DFT results

r2SCAN+rVV10 run on (0001) face of low quartz (α-SiO2), terminated by geminal silanols at 9.7 per nm², surface O atom (bonded to H and Si, and to B of the adsorbate; donating an H bond to O; 0.2 Å below the adsorbate-free surface's top heavy atom) beside intact adsorbed BH3, adsorption density 0.70 nm⁻² finished: O–H bond length = 1.01 Å, O–Si bond length = 1.65 Å, length of the O-B bond to the adsorbed species = 1.63 Å, H···O hydrogen-bond length (as donor) = 1.58 Å